Computed values

SrFe2As2 (I4/mmm, tetragonal), (1 0 1) surface plane, 11.1 Å slab; SevenNet-0 (machine-learned potential); surface energy: 0.9 J/m2
RuPdZnPb (P4mm, tetragonal), (1 1 0) surface plane, 9.1 Å slab; MACE-MPA-0 (machine-learned potential); surface energy: 0.7 J/m2
YNbO4 (P2/c, monoclinic), (0 0 1) surface plane, 7.9 Å slab; r2SCAN; surface energy: 1.0 J/m2
CoNi2Si6 (I4/mmm, tetragonal), (1 0 0) surface plane, 7.6 Å slab; PBE; surface energy: 1.4 J/m2
Li2GeO3 (Cmc2_1, orthorhombic), (1 0 0) surface plane, 4.8 Å slab; PBE; surface energy: 0.6 J/m2
NaCl-type LiH, (1 1 0) surface plane, 4.2 Å slab; rSCAN (remark: doubtful: it includes the strain energy of another functional's geometry); surface energy: 0.8 J/m2
ordered Zr0.5Ti0.5N (P4/mmm, tetragonal), (1 1 0) surface plane, 4.4 Å slab; PBEsol; surface energy: 1.5 J/m2
TaMoN2 (P-3m1, trigonal), (10-10) surface plane, 7.5 Å slab; optB88-vdW (remark: doubtful: it includes the strain energy of another functional's geometry); surface energy: 2.4 J/m2
rock-salt LaAs (Fm-3m), (001) surface, 6.1 Å film; revPBE (remark: doubtful: it includes the strain energy of another functional's geometry); surface energy: 0.5 J/m2
Li2VMoO4 (C2/m, monoclinic), (0 1 0) surface plane, 4.1 Å slab; LDA (remark: doubtful: it includes the strain energy of another functional's geometry); surface energy: 2.0 J/m2
BaCdPF (P4/nmm, tetragonal), (1 0 0) surface plane, 6.4 Å slab; SevenNet-l3i5 (machine-learned potential); surface energy: 0.5 J/m2
Ni2AlAs (Pmn2_1, orthorhombic), (1 0 0) surface plane, 10.6 Å slab; PBE; surface energy: 1.4 J/m2
Si2CGe (R3m, rhombohedral), (11-20) surface plane, 6.8 Å slab; PBE+D3(BJ) (remark: doubtful: it includes the strain energy of another functional's geometry); surface energy: 0.8 J/m2
CoNi2Al3 (P4/mmm), (110) surface, 8.0 Å film; PBEsol; surface energy: 2.0 J/m2
face-centered cubic Pd, (1 1 0) surface plane, 8.2 Å slab; PBEsol; surface energy: 2.0 J/m2; vs measured: Pd (fcc, Fm-3m): mean surface energy = 2.1 J/m²
TiMoN2 (P-6m2, hexagonal), (11-20) surface plane, 7.0 Å slab; r2SCAN (remark: doubtful: it includes the strain energy of another functional's geometry); surface energy: 1.5 J/m2